First-principles data

RS-DDH gives neutral interstitial Si (Si_i) in X2-Sc2SiO5 in C2/c (32-atom cell) a calculated E_LUMO − E_HOMO of 3.033 eV. HSE06 predicts that a neutral Te vacancy (V_Te) (next to 1 Cd, 2 Pb and 3 Sn) in PbCdSn2Te4 in P2/m (32-atom cell) has a calculated E_LUMO − E_HOMO of 0.000 eV. HSE06 predicts that neutral H in an interstitial position (H_i) in HgPbO3 in R-3 (40-atom cell) has a calculated E_LUMO − E_HOMO of 0.000 eV. PBEsol predicts that a Co-for-Ru substitution (Co_Ru) in FeSi-type RuSi in P2_13 (1 in 16) has a calculated E_LUMO − E_HOMO of 0.000 eV. LDA predicts that a neutral In vacancy (V_In) in InAlPSb in Pmc2_1 (32-atom cell) has a calculated E_LUMO − E_HOMO of 0.000 eV. AM05 gives neutral Cu in an interstitial position (Cu_i) in cubic K3Bi (32-atom cell) a calculated E_LUMO − E_HOMO of 0.000 eV. HSE06 predicts that Ga substituting for Hg in MgCd2HgTe4 in I-42m (1 in 4) has a calculated E_LUMO − E_HOMO of 0.000 eV. PBEsol predicts that a Ti-for-Sc substitution (Ti_Sc) (next to 6 C) in ScAl2CNO in R-3m (1 in 6) has a calculated E_LUMO − E_HOMO of 0.000 eV. LDA gives a Re-for-Mg substitution (Re_Mg) in antifluorite Mg2Si (1 in 32) a calculated E_LUMO − E_HOMO of 0.000 eV. AM05 gives neutral antisite Ca on the W sublattice (Ca_W) in Sr2CaWN4 in Pmn2_1 (32-atom cell) a calculated E_LUMO − E_HOMO of 0.000 eV. DD-RSH-CAM gives Zn substituting for In in Ba2In2O5 in C2/c (1 in 8) a calculated E_LUMO − E_HOMO of 2.915 eV, a net spin magnetization integrated over the cell of 1 μ_B and a largest local spin magnetic moment μ_spin of 0.698 μ_B. TM gives a neutral Se vacancy (V_Se) (site 5 of 7) in Hf2Zr2SSe7 in P3m1 (48-atom cell) (remark: doubtful: the moment doesn't fit the electron count, so bands are partly filled on this k-mesh) a calculated E_LUMO − E_HOMO of 0.000 eV. HSEsol gives sulphotsumoite (Bi3Te2S) a calculated E_LUMO − E_HOMO of 0.039 eV. HSE06 predicts that a neutral As-on-In antisite (next to 4 Sb) in InAlAsSb in Cm (32-atom cell) has a calculated E_LUMO − E_HOMO of 0.000 eV. M05-2X predicts that a P-for-O substitution (P_O) (3-fold site) in tilasite (CaMgAsO4F) (12.5% P) has a calculated E_LUMO − E_HOMO of 4.021 eV, a net spin magnetization integrated over the cell of 1 μ_B and a largest local spin magnetic moment μ_spin of 0.391 μ_B. DD-RSH-CAM predicts that a H-for-O substitution (H_O) (site 5 of 5) in BaTiO3 in C222_1 (1 in 18) has a calculated E_LUMO − E_HOMO of 0.000 eV. r2SCAN predicts that a Ca-for-Sc substitution (Ca_Sc) in ScAg2CoF7 in Imma (1 in 4) (remark: not the ground state; doubtful) has a calculated E_LUMO − E_HOMO of 0.000 eV. LDA gives a Ga-for-Sn substitution (Ga_Sn) (next to 2 S and 4 Se) in HfSnSSe3 in P2/m (1 in 4) a calculated E_LUMO − E_HOMO of 0.000 eV. optB86b-vdW predicts that Pb4SnS4Se in C2 (remark: doubtful: the cell's symmetry or starting geometry may have kept it from a lower structure) has a calculated E_LUMO − E_HOMO of 0.145 eV. mTASK gives a neutral Ge vacancy (V_Ge) (site 2 of 5) in Si6Ge5Sn in Pm (24-atom cell) a calculated E_LUMO − E_HOMO of 0.000 eV. BEEF-vdW predicts that CaTl2O4 in Cmcm has a calculated E_LUMO − E_HOMO of 0.197 eV. rVV10 predicts that a S-for-Cl substitution (S_Cl) (2-fold site) in TaOCl2Br in C2/m (1 in 12) has a calculated E_LUMO − E_HOMO of 0.822 eV. PBEsol+SOC gives SrRu2O6 in P-31m a calculated E_LUMO − E_HOMO of 0.000 eV. HSE06 predicts that a Fe-for-Ga substitution (Fe_Ga) in hexagonal YGaO3 in P6_3cm (1 in 6) has a calculated E_LUMO − E_HOMO of 3.649 eV, a net spin magnetization integrated over the cell of 5 μ_B and a largest local spin magnetic moment μ_spin of 4.065 μ_B.